## zinc-blende GaP (F-43m), +0.8% biaxial strain in the (001) plane
GFN1-xTB (tight binding) results
energy relative to the unstrained structure: 0.925 meV per atom
average in-plane stress (tensile positive): 0.821 GPa

## monoclinic ordered Ga0.75Al0.25As0.75Sb0.25 (Cm, monoclinic), uniaxial strain ∥ [001]: +1.6%
PBEsol results
energy relative to the unstrained structure: 1.858 meV per atom
axial stress under uniaxial loading (tensile positive): 1.603 GPa

## rhombohedral PtFe (R-3m, rhombohedral), -3% (0001) biaxial strain
WC results
remark: not the ground state; doubtful: it includes the strain energy of another functional's geometry
energy relative to the unstrained structure: 47.55 meV per atom

## orthorhombic ReMn5Pt2 (Amm2, orthorhombic), uniaxial strain ∥ [001]: -0.8%
PBEsol results
energy relative to the unstrained structure: 1.111 meV per atom
axial stress under uniaxial loading (tensile positive): -3.350 GPa

## MgAgAs-type ScAuSn, uniaxial strain ∥ [001]: -1.5%
PBEsol results
energy relative to the unstrained structure: 1.535 meV per atom
axial stress under uniaxial loading (tensile positive): -1.491 GPa

## rhombohedral Bi2TeI (R-3m, rhombohedral), -3.6% (0001) biaxial strain
PBE+D3 results
energy relative to the unstrained structure: 16.37 meV per atom
average in-plane stress (tensile positive): -1.970 GPa

## Cs2SnI6 (Fm-3m), -1.5% uniaxial strain along [111]
PBE results
energy relative to the unstrained structure: 0.410 meV per atom
axial stress under uniaxial loading (tensile positive): -0.177 GPa

## tetragonal KLaTiO4 (P4/nmm, tetragonal), -1% (001) biaxial strain
PBEsol results
energy relative to the unstrained structure: 1.618 meV per atom
average in-plane stress (tensile positive): -1.728 GPa

## trigonal Mg2ZnO3 (P3m1, trigonal), -2.4% biaxial strain in (0001), no Poisson relaxation
rigid-ion Morse (force field) results
energy relative to the unstrained structure: 13.97 meV per atom
average in-plane stress (tensile positive): -8.270 GPa

## corundum-type In2O3 (R-3c), -1.5% biaxial strain in the (0001) plane
PBEsol results
energy relative to the unstrained structure: 5.972 meV per atom
average in-plane stress (tensile positive): -4.733 GPa

## L11 NiCu (R-3m), -2.4% uniaxial strain along [1-100], other dimensions held
EAM (force field) results
energy relative to the unstrained structure: 6.156 meV per atom
axial stress under uniaxial loading (tensile positive): -7.520 GPa

## monoclinic Ge4OS3 (Pm, monoclinic), uniaxially strained by -2.4% along [010], zero transverse strain
rev-vdW-DF2 results
energy relative to the unstrained structure: 3.924 meV per atom
axial stress under uniaxial loading (tensile positive): -2.582 GPa

## Pb2ZrTiO6 (Pmm2), +1.2% biaxial strain in the (010) plane
PET-MAD-S 1.6 (machine-learned potential) results
energy relative to the unstrained structure: 2.283 meV per atom
average in-plane stress (tensile positive): 2.133 GPa

## zinc-blende GaN (F-43m), +0.75% uniaxial strain along [001]
MACE-MPA-0 (machine-learned potential) results
energy relative to the unstrained structure: 0.291 meV per atom
axial stress under uniaxial loading (tensile positive): 1.079 GPa

## tetragonal Be12Co (I4/mmm, tetragonal), -1.5% biaxial strain in (001), no Poisson relaxation
PET-OMat-S (machine-learned potential) results
energy relative to the unstrained structure: 3.976 meV per atom
average in-plane stress (tensile positive): -5.447 GPa

## Ag3BO3 (R32), +2.4% uniaxial strain along [0001]
LDA results
energy relative to the unstrained structure: 1.230 meV per atom
axial stress under uniaxial loading (tensile positive): 1.238 GPa

## tetragonal Pb2HfSnO6 (P4/m, tetragonal), -2.25% biaxial strain in (001), no Poisson relaxation
SevenNet-0 (machine-learned potential) results
energy relative to the unstrained structure: 15.58 meV per atom
average in-plane stress (tensile positive): -8.219 GPa

## orthorhombic AgCu4NiSn2 (Amm2, orthorhombic), +0.5% (100) biaxial strain
MACE-MPA-0 (machine-learned potential) results
energy relative to the unstrained structure: 0.284 meV per atom
average in-plane stress (tensile positive): 0.594 GPa

## Sr2CaO3 (P-3m1), +2.4% biaxial strain in the (0001) plane, other dimensions held
SevenNet-0 (machine-learned potential) results
energy relative to the unstrained structure: 11.91 meV per atom
average in-plane stress (tensile positive): 4.636 GPa

## trigonal Ga3Sb2As (P3m1, trigonal), +1.5% biaxial strain in (0001), no Poisson relaxation
MACE-MPA-0 (machine-learned potential) results
energy relative to the unstrained structure: 4.640 meV per atom
average in-plane stress (tensile positive): 1.727 GPa

## rhombohedral ordered Mg0.5Zn0.5Si0.5Ge0.5O3 (R3, rhombohedral), +1.5% (0001) biaxial strain
PBE results
energy relative to the unstrained structure: 6.253 meV per atom
average in-plane stress (tensile positive): 6.727 GPa

## BiSbTe3, sheet, ε_biax = -3% in plane
PET-OMAD-S (machine-learned potential) results
energy relative to the unstrained structure: 10.26 meV per atom
mean in-plane 2D stress (positive = tensile): -1.799 N/m

## ZrMoS4, sheet, ε_biax = +2.4% in plane
GFN1-xTB (tight binding) results
energy relative to the unstrained structure: 12.12 meV per atom
mean in-plane 2D stress (positive = tensile): 2.207 N/m

## trigonal PbSi5C6 (P3m1, trigonal), -2.4% (0001) biaxial strain
LDA results
energy relative to the unstrained structure: 22.55 meV per atom
average in-plane stress (tensile positive): -14.17 GPa